* ordered MoS$_{1.5}$Te$_{0.5}$ (space group No. 8), isolated sheet, number of layers: 2: rev-vdW-DF2 (remark: doubtful) electron affinity 5.55 eV
* CsCuO (space group No. 63): rev-vdW-DF2 theoretical band gap E$_g$ 1.10 eV
* HfWMo2SeTe7 (space group Pm): DFT-r2SCAN (remark: doubtful: it includes the strain energy of another functional's geometry) mixing energy relative to W$_2$Mo$_2$SeTe$_7$ and Hf$_2$Mo$_2$SeTe$_7$ in the Pm structure 13.00 meV/atom
* 3C-SiC (space group F-43m), neutral H interstitial, 54-atom cell: DFT-r2SCAN theoretical largest energy gap near the Fermi level 1.682 eV, theoretical highest occupied to lowest unoccupied eigenvalue gap 0.000 eV; vs measured: undoped SiC (β (cubic, 3C), F-43m): band gap = 2.3 eV
* RhPt (space group P4/mmm), (101) surface, 15.8 Å film: DFT (LDA) (remark: doubtful: it includes the strain energy of another functional's geometry) surface energy γ 2.34 J/m²
* MnFeCo$_6$Si$_8$ (space group No. 146): PET-OMat-S (machine-learned potential) elastic-constant Debye temperature T$_D$ 627.6 K
* Heusler TiRu$_2$Al (space group No. 225), (110) facet, slab thickness = 4.3 Å: PET-MAD-S 1.6 (machine-learned potential) surface energy γ 2.72 J/m²
* Zr$_3$GeO$_8$ (space group No. 121), neutral vacant oxygen site (3-fold site), 24-atom cell, chemical potentials of the pure elements: DFT-PBE E$_{form}$ 5.90 eV
* 4H-Ag (space group P63/mmc), Pt substituting for Ag (site 2 of 2), 1 in 36: DFT (LDA) N(E) within ~0.4 eV of E$_F$ 0.293 states/eV per atom
* MnCuZn$_2$ (space group No. 123): SevenNet-l3i5 (machine-learned potential) volume per atom 13.2 Å3/atom
* ordered AlP$_{0.4}$As$_{0.6}$ (space group No. 160), (11-20) facet, slab thickness = 4.0 Å: DFT-PBE theoretical minimum vertical band gap 2.176 eV
* BaAg$_2$SnSe$_4$ (space group No. 23), (001) facet, slab thickness = 4.3 Å: DFT-PBE surface energy γ 0.22 J/m²